First-principles data

VASP (PBE, initial state) predicts that the Cl–Si–O–Si(NH)(O)–F dimer structure under +2% strain has an O 1s core-level shift of -0.38 eV and a ΔE_B(Si 2p) of the right atom of 1.77 eV.
r²SCAN gives Tb2W2C3 (space group C2/m) (remark: 4f moments left out) a net spin moment of 0.0 μB per atom.
r²SCAN+rVV10, against HSE06's band edges gives Bi on the Po site in O7Po2S (space group #31) a dopant acceptor ionisation energy (E_a − E_v) of 0.96 eV and an energy separation between the deepest defect level and the nearest band edge of 0.96 eV.
r²SCAN predicts that HfIr2Pt (space group P-3m1) has a net spin moment of 0.0 μB per atom.
r²SCAN+rVV10 predicts that SrMgOsO6 (space group P-31c) has an atomic volume of 14 Å³/atom.
BEEF-vdW against the same structure predicts that AgCuO2 (space group #12) (compare: structure) (remark: relaxed again to an a axis 8% longer than its try's) has an energy above the lower-energy structure in the trial report (BEEF-vdW) of -40 meV/atom.
r²SCAN predicts that BePt (space group #198) has an atomic volume of 12 Å³/atom.
r²SCAN+rVV10 gives Cu2Te4W (space group #121) a volumetric mass density of 7.01 g/cm3, a ΔE vs. competing phases of 34 meV/atom and a crystal binding energy relative to isolated atoms of 3.87 eV/atom.